crystal & case & theory & remark & energy relative to the preferred configuration with -43m site symmetry [eV] & mean nearest-neighbour distance of silicon [Å] & min. NN distance of Si [Å] & maximum Si–ligand bond length [Å] & displacement Δr of Si relative to the host lattice site [Å] & supercell magnetic moment per dopant atom [μB] \\
\hline
AlP (F-43m) with Si replacing 3.12% of the P atoms (7.6×10²⁰ cm⁻³) & periodic array of neutral dopants, at the undoped r2SCAN lattice, a competing form, site symmetry 3m & DFT-r2SCAN & not checked against measurements & -0.02 & 2.444 & 2.408 & 2.553 & 0.09 & 1 \\